| Formula | Symmetry | Case | Theory | Remark | Defect formation enthalpy ΔH<sub>f</sub> [eV] |
|---|---|---|---|---|---|
| rhombohedral C1 Si3 | R3m | neutral silicon vacancy (next to 3 C), 28-atom cell, Si-rich | optB86b-vdW | doubtful: it includes the strain energy of another functional's geometry | -1.8 |